DFT results

crystal	space group	system	theory	remark	result
aqueous equilibrium [In(C6H5N3)(H2O)5]³⁺ + H2O ⇌ [In(C6H4N3)(H2O)6]²⁺ + H⁺	-	ligand, in any protonation state: benzotriazole	r2SCAN-D4/SMD//B3LYP-D4 with no outer waters and a literature proton hydration energy	the same calculation in ωB97M-V/SMD missed its lab check; the method's mean absolute error on like measurements is 4.0 log units	acid ionization constant (pK_a) at 25 °C 2.9
bare Rh(111) surface	-	reaction NMe2* → MeN=CH2* + H* (ligand's decomposition on a metal; following HNMe2 → NMe2* + H), 0.99 nm² cell	r2SCAN+rVV10	r2SCAN+rVV10's magnetism here may be an artefact	activation energy E$_{a}$ 0.46 eV; reverse reaction barrier 0.77 eV
amorphous In-Zn oxide (In:Zn = 2:1)	-	O atom (bonded to 2 In and 2 Zn at 1.96 to 2.52 Å), defect-free, quenched sample 2	LAK on r2SCAN geometries	such values missed their lab check; a learned potential made the glass	electric quadrupole coupling constant C_Q of the O-17 nucleus 2.56 MHz
otherwise H-saturated Si(001)(2×1)	-	reaction AsH3(g) → AsH2* + H* (dissociative adsorption) at the two atoms of one dimer (bare Ge and bare Ge), 2.36 nm² cell	HSE06-D3(BJ)//r2SCAN+rVV10	r2SCAN+rVV10 missed its lab check on barriers	transition-state energy relative to the adsorbed state 0.69 eV; transition-state energy relative to the separated reactants -0.25 eV; reverse reaction barrier 1.89 eV
H loss from cyclo[CH$_{2}$CH$_{2}$CH$_{2}$CH$_{2}$CH]* to the surface, giving cyclo[CH$_{2}$CH$_{2}$CH$_{2}$CHCH]* + H*, on Co(0001)	-	-	optB88-vdW//rev-vdW-DF2	not checked against measurements	reaction energy with each species adsorbed separately -0.36 eV
neutral Xe atom interacting with a neutral Re atom in vacuum	-	lowest electronic state found, relative to the separate atoms	scalar-relativistic r2SCAN	not checked against measurements	interatomic potential energy U(r) at r = 0.4 Å 8620.9 eV; interatomic potential energy U(r) at r = 0.45 Å 5977.2 eV; interatomic potential energy U(r) at r = 0.5 Å 4291.4 eV; interatomic potential energy U(r) at r = 0.6 Å 2374.4 eV; interatomic potential energy U(r) at r = 0.7 Å 1370.1 eV; interatomic potential energy U(r) at r = 0.8 Å 816.0 eV
Hf$_{0.5}$Zr$_{0.5}$O$_{2}$:(Ga,Ta) in the polar Pca2₁ phase, on 6.25% and 6.25% of cation sites respectively	-	stress-free, one quasi-random Hf14Zr14Ga2Ta2O64 cell	r2SCAN+rVV10	-	Born effective charge Z* of Ga (average) 3.62 e; Born effective charge Z* of Hf (average) 5.25 e; Born effective charge Z* of Zr (average) 5.32 e; Born effective charge Z* of Ta (average) 6.21 e; Born effective charge Z* of O (average) -2.62 e
atomic I adsorbed on Ni-terminated δ-Ni2Si(100) (axes b < a < c) precovered with 6.7 I per nm²	-	1.05 nm² cell	rev-vdW-DF2	-	adsorbate net charge from Bader charge analysis -0.21 e; ΔΦ$_{ads}$ -0.05 eV; highest harmonic wavenumber of the adsorbate 119 cm⁻¹
In-Ga-Zn oxide (amorphous, 1:3:6 metal atomic ratio)	-	O atom (bonded to 2 Ga and 1 Zn; 3.97 Å from the defect) at interstitial H (charge +1; as a hydroxyl; nearest metals Zn at 2.4 Å, Zn at 2.5 Å, Zn at 2.6 Å, Zn at 2.8 Å and Zn at 2.9 Å)	HSE06 on r2SCAN geometries	such values missed their lab check; a learned potential made the glass; includes a lasting rearrangement of the glass	electric quadrupole coupling constant C_Q of the O-17 nucleus 5.17 MHz
an isolated pair of neutral Zn and La atoms	-	lowest electronic state found, relative to the separate atoms	scalar-relativistic MP2	not checked against measurements; less sure, as one determinant describes the pair poorly	interatomic potential energy U(r) at r = 2 Å 3.717 eV; interatomic potential energy U(r) at r = 2.2 Å 1.598 eV
In-Ga-Zn oxide (amorphous, 4:1:1 metal atomic ratio)	-	O atom (bonded to 4 In at 2.08 to 2.52 Å), defect-free, quenched sample 2	r2SCAN with semicore states	such values missed their lab check; a learned potential made the glass	electric quadrupole coupling constant C_Q of the O-17 nucleus 3.12 MHz
aluminum nitride (AlN)	P6$_{3}$mc, No. 186	IDB*-type inversion domain boundary on the (10-10) plane, under 2% tensile biaxial strain in the plane, repeated every 30 Å	r²SCAN	not checked against measurements	computed band gap of the unfaulted crystal 4.694 eV
wurtzite ZnO	P6$_{3}$mc, No. 186	Se incorporated on the O sublattice ($\mathrm{Se_{O}}$), charge 0	r²SCAN	-	Zn Bader charge averaged over 4 atoms located 2.3 Å from the center of the defect 1.15 e; QTAIM charge of a single Zn atom 3.2 Å away from the defect centre 1.29 e; O Bader charge averaged over 10 atoms located 3.3 Å from the center of the defect -1.27 e; O Bader charge averaged over 2 atoms located 5.2 Å from the center of the defect -1.27 e
CH3CHC adsorbed on Si-terminated ZrSi2(021) (axes c < a < b)	-	-	rev-vdW-DF2	-	shortest C–Si bond length between adsorbate and surface 1.85 Å; shortest C–Zr bond length between adsorbate and surface 2.32 Å; length of the longest C-C bond within the adsorbed species 1.50 Å; C-H bond length of the adsorbed species 1.10 Å
non-crystalline SiO$_{2}$ with 4.1 surface OH groups per square nanometer	-	tetrakis(ethylmethylamido)hafnium adsorbed on a full inhibitor layer of bis(dimethylamino)dimethylsilane (bound by SiMe2(NMe2)2 + H* → SiC4H12N* + C2H7N; 2.1 per nm²), 1.45 nm² cell	transition-state theory on HSE06-D3(BJ)//r2SCAN+rVV10	not checked against measurements; one patch of a glass that a learned potential made; the slab has a lower form; with estimated vibrations	log10 of the first-order rate constant for molecular desorption in s⁻¹ at 150 °C 11.6
gas-phase EI fragmentation pathway AgCl(C$_{2}$H$_{4}$) + e⁻ → Ag(C$_{2}$H$_{4}$) + Cl⁺ + 2e⁻	-	-	ωB97M-V//ωB97X-D3(BJ)	not checked against measurements	thermochemical reaction threshold ΔE(0 K) 17.28 eV
gas-phase reaction CuCp + H2O → Cu(OH) + CpH	-	-	transition-state theory on CCSD(T)//PBE0-D3(BJ)	not checked against measurements; the saddle lies below the separated products; a large T1 diagnostic; the barrier from the reactants' complex may be much higher	log10 of the pseudo-first-order rate constant in s⁻¹ at 100 Pa of co-reactant and 200 °C -1.9; log10 of the pseudo-first-order rate constant in s⁻¹ at 100 Pa of co-reactant and 300 °C -0.2; log10 of the pseudo-first-order rate constant in s⁻¹ at 100 Pa of co-reactant and 400 °C 1.0
hafnium zirconium oxide (HfZrO$_{4}$)	P2$_{1}$, No. 4	Mg incorporated on the Zr sublattice ($\mathrm{Mg_{Zr}}$), an ordered alloy, with the pure elements as reservoirs	rev-vdW-DF2 with HSE06 band edges	not checked against measurements	energy of defect formation with the Fermi level at the gap centre 3.67 eV; preferred defect charge q with the electron chemical potential at mid-gap -2 e
bare Ru(0001) surface	-	tetrakis(dimethylamido)molybdenum adsorbed, 1.01 nm² cell, gas at 10 Pa	transition-state theory on r2SCAN+rVV10	crowded by its periodic images	log10(θ) at adsorption-desorption equilibrium for the intact molecule, 250 °C, reactions ignored 0.0
reaction ScCl$_{3}$(AsH$_{3}$)(g) → ScCl$_{2}$(AsH$_{3}$)(g) + Cl(g)	-	-	B2GP-PLYP-D3(BJ)//ωB97X-D3(BJ)	not checked against measurements	bond dissociation energy at 0 K 5.42 eV
sinoite (Si$_{2}$N$_{2}$O)	-	vacant N site paired with Al incorporated on the Si sublattice ($\mathrm{Va_{N}}$–$\mathrm{Al_{Si}}$), charge +1, spin 1/2, about C1 symmetry, nucleus: Al with 1 O at 1.67 Å and 2 N at 1.78 Å, part of the defect, 3.67 Å from the atom with the most spin	HSE	this charge is never the stable one; not fully relaxed; the isotropic part lacks core polarization	smallest-magnitude principal component of A(²⁷Al) -1.17 MHz; principal ²⁷Al hyperfine coupling of second-largest magnitude -2.37 MHz; aluminum-27 A-tensor principal value with the largest magnitude -2.65 MHz
dissociative electron capture by Mo(N$_{2}$) in the gas phase to form Mo⁻ and N$_{2}$	-	-	B2GP-PLYP-D3(BJ)//ωB97X-D3(BJ)	not checked against measurements	thermochemical reaction threshold ΔE(0 K) -0.55 eV
Ni3S2	R32	r2SCAN structure	PBEsol + Boltzmann transport with a constant mean free path	not checked against measurements	transverse Lorentz-force magnetoresistance Δρ/ρ (mean over three axes, B × MFP = 100 T nm) 0.37 %; transverse Lorentz-force magnetoresistance Δρ/ρ (mean over three axes, B × MFP = 1000 T nm) 18 %; orbital contribution to the longitudinal magnetoresistance at Bλ = 100 T nm, averaged over x, y and z 0.094 %; orbital contribution to the longitudinal magnetoresistance at Bλ = 1000 T nm, averaged over x, y and z 3.8 %
SiFI3* on Si-terminated Mo3Si(110)	-	-	optB88-vdW//rev-vdW-DF2	the same calculation in rev-vdW-DF2 missed its lab check on binding energies; some starts fell apart, so it may be short-lived	Gibbs adsorption energy within the harmonic approximation at 200 °C and 10 Pa -0.99 eV; Gibbs adsorption energy within the harmonic approximation at 300 °C and 10 Pa -0.72 eV; Gibbs adsorption energy within the harmonic approximation at 400 °C and 10 Pa -0.45 eV
PtCl2(CO)2 + HN(CH3)2 → Pt(N(CH3)2)Cl(CO)2 + HCl (protonolysis, gas phase)	-	-	collision-limit rate theory on PW6B95-D3(BJ)//ωB97X-D3(BJ)	the same calculation in ωB97M-V missed its lab check on rates; no saddle was found, and the real rate may be far lower	upper limit to log₁₀ k at 100 °C (high-pressure limit, k in cm³ molecule⁻¹ s⁻¹) -22.6; upper limit to log₁₀ k at 200 °C (high-pressure limit, k in cm³ molecule⁻¹ s⁻¹) -20.1; upper limit to log₁₀ k at 300 °C (high-pressure limit, k in cm³ molecule⁻¹ s⁻¹) -18.4; upper limit to log₁₀ k at 400 °C (high-pressure limit, k in cm³ molecule⁻¹ s⁻¹) -17.2
a regular Si-Si bond near the interface of SiO2 on Si0.75Ge0.25(001) strained to Si	-	1.6 Å into the Si0.75Ge0.25 from interface 1, total charge 0, reaction: Si-Si + HCl → Si-Cl + H-Si	r²SCAN	one path at one site in one model; more than one step, with one saddle converged; not checked against measurements	energy of the transition state with respect to the neutral site plus free HCl 1.90 eV
gas-phase ligand exchange between Ir(CH$_{2}$CHCH$_{2}$)(CO)$_{3}$ and AlH$_{3}$ to form IrH(CO)$_{3}$ and AlH$_{2}$(CH$_{2}$CHCH$_{2}$)	-	-	PW6B95-D3(BJ)//ωB97X-D3(BJ)	not checked against measurements	enthalpic barrier at 298 K from infinitely separated reactants along the singlet reaction path -5.1 kJ mol⁻¹
baddeleyite (ZrO$_{2}$)	-	interstitial O paired with a H interstitial defect ($\mathrm{O_{i}}$–$\mathrm{H_{i}}$), charge +1, on the O site with 3 Zr at 2.05 to 2.16 Å, atom: Zr with 8 O at 2.08 to 2.29 Å, 2.2 Å from the defect	HSE06 ΔSCF on r2SCAN geometries	such values missed their lab check, which had only other elements	Zr 3d core-level shift relative to the perfect crystal 0.41 eV
amorphous In-Ga-Zn oxide (In:Ga:Zn = 2:3:1)	-	Ga atom (neighbours O at 1.87, 1.89 and 1.91 Å; nearest metal Ga at 3.12 Å; 1.83 Å from the defect) with the most spin in its sphere at an O vacancy (charge +1; the missing O was bonded to 2 In and 2 Ga; nearest metals Ga at 1.8 Å, Ga at 2.1 Å, In at 2.2 Å, In at 2.5 Å and Zn at 3.3 Å)	r²SCAN	not checked against measurements; a learned potential made the glass; this method's Ga and In couplings were 30 to 70% too small in two measured radicals; the isotropic part lacks core polarization; this form is never the stable one in HSE06	a$_{iso}$ for ⁶⁹Ga 2271 MHz; ⁶⁹Ga hyperfine tensor principal component with the smallest absolute value 2213 MHz; ⁶⁹Ga hyperfine principal value (intermediate in magnitude) 2217 MHz; principal ⁶⁹Ga hyperfine coupling constant of largest magnitude 2382 MHz
c-Si	-	F interstitial defect paired with a substitutional Sn atom ($\mathrm{F_{i}}$–$\mathrm{Sn_{Si}}$), charge 0, spin 1/2, about Cs symmetry	r2SCAN on HSE06 geometries	this charge is never the stable one; probably depends on the cell's size	total spin population on the F atoms 0.02 electrons; total spin population on the Si atoms 0.83 electrons; total spin population on the Sn atoms 0.15 electrons
insertion reaction TiCl$_{4}$ + SiH$_{2}$ → Ti(SiH$_{2}$Cl)Cl$_{3}$ in the gas phase	-	-	ωB97X-D3(BJ)	-	ΔS$_{rxn}$ at 298 K and 1 bar -132.6 J/(mol K); ΔZPE_rxn 15.1 kJ mol⁻¹
In-Ga-Zn oxide (amorphous, 1:1:2 metal atomic ratio)	-	In atom (bonded to 5 O and 1 H; to 5 O without the defect; 1.90 Å from the defect) at interstitial H (charge -1; as H on metal; nearest metals Zn at 1.7 Å, In at 1.9 Å, Zn at 2.3 Å, Zn at 2.9 Å and Ga at 3.1 Å)	HSE06 on r2SCAN geometries	such values missed their lab check, which had only other elements; a learned potential made the glass; usually not the lowest form at this charge; includes a lasting rearrangement of the glass	indium-115 quadrupolar coupling C_Q -178 MHz